DFT results

| Formula | Space group | System | Method | Frequency of the lowest Γ-point optical mode (negative values denote imaginary frequencies) [1/cm] | Average lattice thermal conductivity at room temperature [W m⁻¹ K⁻¹] | 300 K lattice thermal conductivity (LTC) transverse to the c axis [W m⁻¹ K⁻¹] | Mean κ_lat of the monoisotopic crystal at room temperature [W m⁻¹ K⁻¹] |
|---|---|---|---|---|---|---|---|
| ordered Sn₀.₅Ge₂.₅N₄ | F4̄3m | biaxially strained by +0.8% in the (001) plane | r²SCAN | 147.6 | 29.20 | 27.95 | 30.57 |